| crystal | system | method | remark | result |
|---|---|---|---|---|
| CF2O* → CF2* + O* on Rh(100) | - | RPBE//rev-vdW-DF2 | not checked against measurements | ΔEr (each adsorbed species calculated separately) -0.09 eV |
| AlN(10-10), with one OH on each top Al and one H on each top N | etch step *Al + *OH + HI(g) → *Al-I + H2O(g) (HI turning OH into H2O), 0.93 nm² cell | r2SCAN+rVV10 | not checked against measurements; the surface is metastable, as it has a lower form | energy of the separated products relative to the separated reactants -0.01 eV; ΔE_rxn (separated reactants → separated products, best site found) -0.01 eV |
| (100) surface of Si0.5Ge0.5 in the 2×1 reconstruction with one Cl at each end of every dimer | etch step (*Si)SiCl3 + *Ge-Cl → *Si-*Ge + SiCl4(g), where the two that stay were already bonded before the step (SiCl4 leaving, with a neighbour's Cl; once the site has reacted with 2 Cl2), at the Si that starts bonded to Cl at 2.05, Cl at 2.05, Cl at 2.06 and Si at 2.46 Å, whose 2.46 Å bond breaks, 1.22 nm² cell | HSE06-D3(BJ)//r2SCAN+rVV10 | r2SCAN+rVV10 missed its lab check on desorption; includes the strain of a crowded layer; may include the relief of strain in an etched pit; one random arrangement of the alloy | ΔEr (final state: separated products) -0.71 eV |
| amorphous Hf2Si2O5N2 | reaction Si-N + HCl → Si-Cl + H-N of one molecule with one Si-N bond, at one 1.7 Å bond picked as typical, with the attacked Si bonded to 2 O and 2 N, and the leaving N to 3 Si at angles of 122° and 123° to the bond | rev-vdW-DF2 on r2SCAN+rVV10 geometries | the same calculation in r2SCAN+rVV10 missed its lab check on reaction energies; a learned potential made the glass; other bonds change too; the search is unsure in glasses with a metal; the molecule splits at another bond first | ΔEr with respect to the isolated gas molecule and the empty glass host (exothermic if < 0) 2.74 eV |
| elementary step CCN* → CN* + C* on NiSi(111) with mixed Ni/Si termination | - | r2SCAN+rVV10//rev-vdW-DF2 | not checked against measurements; the surface itself rearranges | ΔEr (each adsorbed species calculated separately) 0.54 eV |
| SiBr2* → SiBr* + Br* on the Si-terminated Mo5Si3(110) surface | - | optB88-vdW//rev-vdW-DF2 | not checked against measurements | ΔEr (each adsorbed species calculated separately) -0.44 eV |
| the reaction CH3CH2OH* → CH2CH2OH* + H* on Ru(0001) precovered with 9.8 CO per nm² | 1.02 nm² cell | rev-vdW-DF2 | not checked against measurements | ΔEr (each adsorbed species calculated separately) 0.04 eV |
| Zn(C2H5)_ads + WOF4_ads → Zn(C2H5)F_ads + WOF3_ads over W(110) | - | RPBE//rev-vdW-DF2 | this method puts whole depositions too far uphill; an adsorbate has partly split | ΔEr (each adsorbed species calculated separately) -0.69 eV |
| amorphous Si3N4 substrate covered with NH2 at 4.3 per nm² and NH at 4.3 per nm² | etch step (*N)2(*NH)SiF + H2O(g) → (*N)2SiF(OH)···*NH2 (H2O adding across the Si-N back bond (to *NH)), at the Si that starts bonded to F at 1.61, N at 1.70, N at 1.78 and N at 1.82 Å, 1.16 nm² cell | rev-vdW-DF2//r2SCAN+rVV10 | not checked against measurements; its edge-sharing tetrahedra may be unusually reactive; one patch of a glass that a learned potential made; one site of one small amorphous model; other bonds change too; the surface is metastable, as it has a lower form | relative energy of the product (separated reactants = 0) -2.31 eV |
| dissociation of adsorbed cyclo[C(CH3)CH2CH2CH2CH2] into cyclo[C(CH3)CH2CH2CH2CH]* and H* on Ir(100) | - | rev-vdW-DF2 | not checked against measurements | ΔEr (each adsorbed species calculated separately) -0.74 eV |
| elementary step cyclo[C(CH3)CH2CH2CH2CH]* → cyclo[C(CH3)CH2CH2CHCH]* + H* on ZrSi2(021) with Si termination (lattice setting c < a < b) | - | r2SCAN+rVV10//rev-vdW-DF2 | not checked against measurements | ΔEr (each adsorbed species calculated separately) -0.19 eV |
| amorphous SiO2 surface with an OH density of 4.1 nm⁻² | reaction O-H* + O-GeH3* → (O)2GeH2* + H2 (later ligand exchange; following O-H* + Ge2H6 → O-GeH3* + GeH4; the grafted Ge is bonded to one O of the surface; GeH3 = germyl), 1.45 nm² cell | ωB97M-V//r2SCAN+rVV10 with a CCSD(T) cluster correction | not checked against measurements; may be largely strain; one patch of a glass that a learned potential made | reaction energy including product desorption 0.51 eV; reaction energy to the adsorbed products, before desorption 0.43 eV; energy needed to release the adsorbed product into the gas phase 0.08 eV |
| H-terminated Si(110) (one H per surface Si atom) | etch step (*Si)SiF3 → *SiF + SiF2(g) (SiF2 leaving; once the site has reacted with 2 HF), 1.25 nm² cell | rev-vdW-DF2//r2SCAN+rVV10 | r2SCAN+rVV10 missed its lab check on desorption; may include the relief of strain in an etched pit | ΔEr (final state: separated products) 0.68 eV; energy required to desorb the volatile reaction product 0.28 eV |
| Mo(N(CH3)2)4(a) → Mo(N(CH3)2)3(a) + N(CH3)2(a) on Mo(321) at an C precoverage of 7.2 nm⁻² | 1.67 nm² cell | optB88-vdW//rev-vdW-DF2 | this method puts whole depositions too far uphill; the surface itself rearranges; an adsorbed state may be short-lived | ΔEr (each adsorbed species calculated separately) -2.76 eV |
| adsorbate-free Pt(111) | reaction BH3 → BH2* + H* (dissociative adsorption), 1.07 nm² cell | r2SCAN+rVV10 | not checked against measurements; its electronic state is in doubt; other bonds change too | product energy referenced to the separated reactants -3.21 eV |
| the reaction Zr(CH3CH(CH2)CH3)F3* → Zr(CH3C(CH2)CH3)F3* + H* on Al-terminated D023-ZrAl3(110) | - | optB88-vdW//rev-vdW-DF2 | this method puts whole depositions too far uphill | ΔEr (each adsorbed species calculated separately) 0.07 eV |
| SiH3CH3* dissociation to SiH2CH3* + H* on the (111) face of Si-terminated CoSi2 carrying 0.7 diisopropyl-diazabutadiene per nm² | 1.49 nm² cell, iPr-dad: 1,4-diisopropyl-1,4-diazabutadiene | rev-vdW-DF2 | not checked against measurements | ΔEr (each adsorbed species calculated separately) -0.92 eV |
| ZrO2 in the amorphous state | reaction Zr-O + H2S → Zr-SH + H-O of one molecule with one Zr-O bond, at one 2.01 Å bond picked for a low transition state, with the attacked Zr bonded to 6 O, and the leaving O to 3 Zr at angles of 99° and 151° to the bond | PBE0-D3(BJ) on r2SCAN+rVV10 geometries | the same calculation in r2SCAN+rVV10 missed its lab check on reaction energies; a learned potential made the glass; other bonds change too; the search is unsure in glasses with a metal; the attacked bond doesn't fully break | ΔEr with respect to the isolated gas molecule and the empty glass host (exothermic if < 0) 0.16 eV |
| bond scission in Mo(NH2)(PF3)3* to give Mo(PF3)3* and NH2* on a β-Mo2N(001) slab terminated by Mo and N atoms | - | RPBE//rev-vdW-DF2 | this method puts whole depositions too far uphill | ΔEr (each adsorbed species calculated separately) 0.36 eV |
| surface reaction Si(CH3)3_ads → Si(CH3)2_ads + CH3_ads over Co(0001) | - | optB88-vdW//rev-vdW-DF2 | not checked against measurements | ΔEr (each adsorbed species calculated separately) -0.03 eV |
| WS2 monolayer | etch step O3(g) → O (on 1 S) + O2 (near the surface, with no covalent bond to it) (O3 breaking its O-O bond), 1.39 nm² cell | RPBE//r2SCAN+rVV10 | not checked against measurements; its electronic state is in doubt | energy of reaction, separated reactants to product -1.54 eV |
| AlHF* → AlF* + H* on Al/Ru-terminated RuAl(110) | - | r2SCAN+rVV10//rev-vdW-DF2 | this method puts whole depositions too far uphill; the slab's lower magnetic state isn't used | ΔEr (each adsorbed species calculated separately) 0.07 eV |
| decomposition of adsorbed Hf(NH3)Br2 to adsorbed HfBr2 and adsorbed NH3 on Hf/N-terminated HfN(100) | - | RPBE//rev-vdW-DF2 | this method puts whole depositions too far uphill | ΔEr (each adsorbed species calculated separately) 0.04 eV |
| dissociation of Al(CH3CH(CH2)CH3)Cl2* into AlCl2* and CH3CH(CH2)CH3* on Al-terminated Ni2Al3(10-11) | - | RPBE//rev-vdW-DF2 | this method puts whole depositions too far uphill | ΔEr (each adsorbed species calculated separately) 0.19 eV |
| a-C:H (36 at.% H, C96H54) | reaction C=C + HBr → C(Br)-CH of one molecule with one C=C bond, at one 1.34 Å bond picked for a low transition state, with the attacked C bonded to 3 C, and the double bond's other C to 1 H and 2 C at angles of 119° and 126° to the bond | r2SCAN on r2SCAN+rVV10 geometries | the same calculation in r2SCAN+rVV10 missed its lab check on reaction energies; the glass is a bond-switching model | ΔEr with respect to the isolated gas molecule and the empty glass host (exothermic if < 0) -0.26 eV |
| the reaction Al(C2H5)2(hfac)* → Al(C2H5)2* + hfac* on Al/Cu-terminated η2-CuAl(001) (axes b < c < a) | hfac: hexafluoroacetylacetonate | RPBE//rev-vdW-DF2 | this method puts whole depositions too far uphill | ΔEr (each adsorbed species calculated separately) 0.44 eV |
| isomerization of adsorbed cyclo[C(CH3)N(CH3)SiN(CH3)] to adsorbed SiN(C(CH3)(NCH3))(CH3) on the (111) facet of Ni | - | optB88-vdW//rev-vdW-DF2 | not checked against measurements | ΔEr (each adsorbed species calculated separately) -0.25 eV |
| reaction Ni(CH2CHCH2)(Cp)* → Ni(Cp)* + CH2CHCH2* on Si-terminated NiSi2(111) precovered with 15.6 Ni per nm² | 1.15 nm² cell | optB88-vdW//rev-vdW-DF2 | this method puts whole depositions too far uphill | ΔEr (each adsorbed species calculated separately) -0.42 eV |
| CH4* → CH3* + H* elementary reaction on Si-terminated Mo3Si ((110) facet) with a CH3 precoverage of 7.4 per nm² | 1.35 nm² cell | r2SCAN+rVV10//rev-vdW-DF2 | not checked against measurements; the layer rearranges into a lower form than its reference; the layer has a lower arrangement that the search missed | ΔEr (each adsorbed species calculated separately) 0.72 eV |
| adsorbate-free CuO(111) | ligand transfer O* + SF4 → O-SF3* + F*, which hands F to a top Cu atom (originally bonded to 3 O), 1.39 nm² cell | HSE06-D3(BJ)//r2SCAN+rVV10 | not checked against measurements; r2SCAN+rVV10 distorts this crystal's cell | energy of reaction, separated reactants to product -1.32 eV |
| amorphous Al2O3 surface with an OH density of 7.2 nm⁻² | reaction O-H* + WF6 → O-WF5* + HF (first ligand exchange), 1.11 nm² cell | HSE06-D3(BJ)//r2SCAN+rVV10 | not checked against measurements; one patch of a glass that a learned potential made | reaction energy from separated reactants to separated products, best site found -1.21 eV |
| CH2-bridged OSG (SiCOH) with CH2 at 25% of the bridging sites (modeled as Si32C16O48H32) | reaction Si-O + CH3OH → Si-OCH3 + H-O of one molecule with one Si-O bond, at one 1.64 Å bond picked for a low product, with the attacked Si bonded to 3 O and 1 C, and the leaving O to 2 Si at an angle of 135° to the bond | rev-vdW-DF2 on r2SCAN+rVV10 geometries | the same calculation in r2SCAN+rVV10 missed its lab check on reaction energies; the glass is a bond-switching model | ΔEr with respect to the isolated gas molecule and the empty glass host (exothermic if < 0) -0.22 eV |